Computed values

- ordered SnSi2.5Ge2.5C (#160), +2% uniaxial deformation along [0001]: DFT (PBE) a 3.833 Å, lattice constant c 68.21 Å, theoretical density 4.391 g/cm³, mean NN distance 2.288 Å, shortest Si–X distance (X in the first shell) 1.926 Å, longest Si bond length in the first coordination shell 2.452 Å